Computed values

an interstitial C atom close to the interface between Al2O3 and 4H-SiC(0001) (d = 0.5 Å into a-Al2O3, interface 2 (4H-SiC C face, (000-1)), 1C+3Si bonded at charge +2, 2Al+1C+1Si bonded at charge -4) was studied in HSE06 (remark: one site in one model; one charge is only metastable; the glass itself may hold the carrier; includes a wider rearrangement of the stack; involves a charge that breaks a bond of the interface's own; the defect moves or rebonds away from this site; not converged with the cell's size; this method missed its lab check; includes rebonding), where its vertical charge transition level (charge -4 to -3) above the valence-band maximum of 4H-SiC equals 2.04 eV, its relaxation energy after the vertical transition from charge -4 to -3 equals 1.03 eV and its ΔQ (-3/-4) equals 13.6 amu^½ Å. Within HSE06, an interstitial C atom close to the interface between SiO2 and 4H-SiC(1-100) (on the amorphous SiO2 side of interface 1 at 1.0 Å, 1 C + 1 O neighbours in the +2 state and 1 O in the -2 state) (remark: one site in one model; includes a wider rearrangement of the stack; its rebonding leaves an atom further out short of a bond; this method missed its lab check) is found to have a vertical charge transition level (charge 0 to -1) above the valence-band maximum of 4H-SiC of 3.69 eV, a relaxation energy after the vertical transition from charge 0 to -1 of 0.92 eV, a vertical charge transition level (charge -1 to 0) above the valence-band maximum of 4H-SiC of 1.26 eV, a relaxation energy after the vertical transition from charge -1 to 0 of 1.52 eV and a ΔQ (0/-1) of 2.0 amu^½ Å.